Simulation summary

| compound | symmetry | system | method | remark | result |
|---|---|---|---|---|---|
| an antiparallel bilayer of PtSe2 sliding from AbC AcB to AbC BaC stacking | - | under a vertical pressure of 8 GPa, sites lettered from the bottom, anions in capitals | DFT (LDA) | not checked against measurements | lattice constant (fixed at the monolayer value) 3.679 Å; change in the electrostatic potential offset (upper vacuum plateau minus lower) -304.8 mV; switchable 2D polarisation (half the magnitude of the change in vertical dipole per unit area) 1.350 pC/m; E$_{barrier}$ for interlayer sliding 102.70 meV per unit cell; energy barrier per unit area for interlayer sliding 8.764 meV Å⁻²; maximum interfacial shear stress between the sliding layers 2037 MPa |
| AlN(0001) surface with 75% of the surface Al sites terminated by NH$_2$ and 25% by NH$_3$ | - | band of the wag of NH2 bonded to Al (mixed with the torsion of NH2 bonded to Al; motion of the slab's own bonds; the 3rd highest in wavenumber of 3 such; 6 modes per cell), 1.0 nm² per periodic cell | r2SCAN+rVV10 | the slab has an unscreened polarization field | harmonic band position averaged over modes with intensities as weights 575 cm-1; ν̃_harm with H replaced by ²H 435 cm-1 |
| adsorbed Ni4 cluster on the basal plane of monolayer 1T-HfS$_2$ | - | without surface reaction | r2SCAN+rVV10 | this method missed its lab check | energy of the heaped or upright form less the flat-lying form 2.18 eV |
| asymmetric [111] tilt grain boundary in fcc Ir with misorientation angle 33.3° and boundary planes ($\bar{1}$ 7 $\bar{6}$)/($\bar{2}$ 3 $\bar{1}$) | - | - | DFT (r2SCAN) | not checked against measurements | grain-boundary energy γ$_{GB}$ 1.92 J/m2 |
| TiN(111) with 1 ML NH on the next N sites and adsorbed GaCl$_3$ | - | adsorbed without dissociation, 1.08/nm² | r2SCAN+rVV10 | an idealized termination | q$_{ads}$ (Bader, net) -0.21 e; work function change upon adsorption 2.43 eV |
| the gas-phase reaction SiH2I2 + H2O → SiHI2(OH) + H2 | - | - | CCSD(T)//PBE0-D3(BJ) | not checked against measurements; the barrier from the reactants' complex may be much higher | one-step enthalpic barrier at 298 K, measured from the isolated reactants 143.8 kJ mol⁻¹ |
| amorphous InGaZnO$_4$ generated with a cooling rate of 3 K/ps | - | 12 O atoms (those within 4 Å of the defect) at interstitial H (charge -1; as H on metal; nearest metals Ga at 1.6 Å, Zn at 1.8 Å, Zn at 2.5 Å, Ga at 2.6 Å and Zn at 2.7 Å) | DFT (r2SCAN) | not checked against measurements; a learned potential made the glass; usually not the lowest form at this charge; without the cell's charged background, about 0.2 eV higher per unit of positive charge | average initial-state O 1s core-level binding energy shift relative to the same atoms in the defect-free structure -0.13 eV |
| gas-phase reaction SiF3CH3 → CH3F + SiF2 | - | - | optB88-vdW//PBE0-D3(BJ) | the same calculation in ωB97M-V missed its lab check on main-group barriers | activation enthalpy at 298 K (one step) 450.5 kJ mol⁻¹ |
| CuAu-I ordered In$_{0.5}$Ga$_{0.5}$As | P$\bar{4}$m2, No. 115 | O$_\text{i}$ diffusion, an ordered alloy, path: the lowest for long-range travel within one plane, charge 0 | DFT (PBEsol) | a rival form or path lies close; not checked against measurements | migration volume ΔV$_m$ = ∂E$_m$/∂P 1.3 Å3; dE_m/dε for in-plane biaxial strain, (001) plane (ε > 0 in tension) -40 meV/%; slope of the migration barrier with tensile strain under uniaxial stress along [100] of the tetragonal cell -18 meV/% |
| α-cristobalite SiO2(101) with 4.9 single silanols per nm² | - | reaction O-SiPh(OMe)2* + H2O → O-SiPh(OH)(OMe)* + MeOH (co-reactant's ligand exchange; following O-H* + SiPh(OMe)3 → O-SiPh(OMe)2* + MeOH; the grafted Si is bonded to one O of the surface), 1.63 nm² cell | HSE06-D3(BJ)//r2SCAN+rVV10 | not checked against measurements | E$_{ads}$ of the unreacted molecule (negative = bound) -0.80 eV; energy of reaction between isolated reactants and isolated products 0.09 eV; overall reaction energy at the best site found, separated reactants to separated products -0.04 eV; ΔE$_{rxn}$ from the separated reactants to the adsorbed products, prior to desorption -0.61 eV; desorption energy of the gaseous product 0.70 eV |
| β-Si$_3$N$_4$(0001) surface bearing 6.0 NH$_2$ and 6.0 NH per nm², with adsorbed CO$_2$ | - | adsorbed without dissociation, 0.67/nm² | RPBE-D3//r2SCAN+rVV10 | not checked against measurements | E$_{ads}$ (negative for stable adsorption) -0.25 eV |
| amorphous Ga-Zn oxide (Ga:Zn = 1:2) | - | Ga atom (bonded to 4 O at 1.81 to 1.89 Å) (the lower in coupling of 2 such), defect-free, quenched sample 1 | LAK on r2SCAN geometries | such values missed their lab check; a learned potential made the glass; the sign means little, as η is near 1 | ⁷¹Ga C_Q 9.8 MHz |
| gas-phase reaction GaH2(CF3) → GaH(CF3) + H | - | - | a collision-limit estimate on ωB97M-V//PBE0-D3(BJ) | not checked against measurements | upper limit of log10 k∞ (k∞ in s⁻¹) at 200 °C -20.5; upper limit of log10 k∞ (k∞ in s⁻¹) at 300 °C -14.0; upper limit of log10 k∞ (k∞ in s⁻¹) at 400 °C -9.4 |
| tetragonal (P42/nmc) ZrO2 with Ga on 12.5% of the cation sites and Nb on 12.5% of the cation sites | - | stress-free, one quasi-random Zr24Ga4Nb4O64 cell | DFT (LDA) | not checked against measurements; the tetragonal cell is distorted, and is tetragonal only on average; the cell is held, and may deform if free | mean optical dielectric constant 5.62 |
| Co(CO)3(NO) adsorbed on bare Ru(0001) | - | coverage 0.99 per nm², intact | vdW-DF2 | the same calculation in r2SCAN+rVV10 missed its lab check; partly dissociated, with a bond stretched by over 18% | E$_{ads}$ (negative for stable adsorption) -1.88 eV |
| dissociation of adsorbed PO into adsorbed O and adsorbed P on the Si-terminated (111) surface of C54 TiSi$_2$ | - | - | rev-vdW-DF2 | this method missed its lab check | activation energy from the adsorbed reactant 0.16 eV |
| gaseous Nb(OH) | - | name: hydroxoniobium | ωB97M-V//ωB97X-D3(BJ) | - | 2S+1 (ground state) 5 |
| bimolecular gas-phase abstraction step H + AlCl₃ → AlCl₂ + HCl | - | - | CCSD(T)//ωB97X-D3(BJ) | - | ΔH$_{rxn}$ at 298 K 53.6 kJ mol⁻¹ |
| non-crystalline In–Ga–Zn oxide with [In]:[Ga]:[Zn] = 1:1:4 | - | O atom (of a hydroxyl; neighbours Zn at 2.06 Å (which has 3 O), In at 2.27 Å (6 O), In at 2.34 Å (6 O); H at 0.968 Å; 0.97 Å from the defect) at interstitial H (charge -1; as a hydroxyl; nearest metals Zn at 2.3 Å, In at 2.6 Å, Ga at 2.7 Å, In at 2.8 Å and Ga at 2.8 Å) | DFT (r2SCAN) | not checked against measurements; a learned potential made the glass; it may ionize in a larger cell; metals trap two of the electrons, and in HSE06 such forms are almost never as stable as charge +1; without the cell's charged background, about 0.2 eV higher per unit of positive charge; with the core hole its sign may differ | initial-state O 1s core-level shift (CLS) from the mean O binding energy in the defect-free film 0.99 eV; initial-state O 1s core-level binding energy shift relative to the same atom in the defect-free structure 0.74 eV |
| isolated system of one neutral helium atom and one neutral chlorine atom | - | for the lowest state found, signed by the polarity of the chlorine end | scalar-relativistic r2SCAN | - | permanent dipole moment (PDM) at R = 0.05 Å 1.13 D; permanent dipole moment (PDM) at R = 0.07 Å 1.93 D; permanent dipole moment (PDM) at R = 0.1 Å 2.66 D; permanent dipole moment (PDM) at R = 0.125 Å 2.83 D; permanent dipole moment (PDM) at R = 0.15 Å 2.80 D; permanent dipole moment (PDM) at R = 0.2 Å 2.61 D |
| RuCp2 adsorbed on bare anatase TiO2(101) | - | adsorbed without dissociation, 0.86/nm² | r2SCAN+rVV10 | - | q$_{ads}$ (Bader, net) 0.05 e; adsorption-induced change in vacuum level, ΔE$_{vac}$ -0.48 eV |
| anti-aligned bilayer SnSe$_2$ under interlayer sliding (initial stacking AbC AcB, final stacking AbC BaC) | - | stacking notation starts at the bottom, capitals mark anions | DFT (LDA) | not checked against measurements; the LDA lacks long-range dispersion | binding energy between the layers 13.88 meV Å⁻² |
| δ-Ni$_2$Si(100) (axes b < a < c), Ni-terminated: cyclo[C(CH$_2$CH$_3$)(SiI$_3$)CHCHCHCH]* → cyclo[C(CH$_2$CH$_3$)(SiI$_2$)CHCHCHCH]* + I* | - | - | harmonic transition-state theory on optB88-vdW//rev-vdW-DF2 | the same calculation in rev-vdW-DF2 missed its lab check on barriers | log10 of the forward rate constant in s⁻¹ at 200 °C 8.6; log10 of the forward rate constant in s⁻¹ at 300 °C 9.2; log10 of the forward rate constant in s⁻¹ at 400 °C 9.7; log10(k$_{rev}$/s⁻¹) at 300 °C, per site at unit coverages -12.7; log10 of the reactive sticking coefficient at 300 °C 0.0 |
| dissociation of adsorbed SiBr$_3$ into SiBr$_2$* and Br* on Si-terminated TaSi$_2$(10$\bar{1}$2) | - | - | harmonic transition-state theory on r2SCAN+rVV10//rev-vdW-DF2 | the same calculation in rev-vdW-DF2 missed its lab check on barriers | log10 of the forward rate constant in s⁻¹ at 200 °C 10.8; log10 of the forward rate constant in s⁻¹ at 300 °C 11.1; log10 of the forward rate constant in s⁻¹ at 400 °C 11.3; log10(k$_{rev}$/s⁻¹) at 300 °C, per site at unit coverages 7.7 |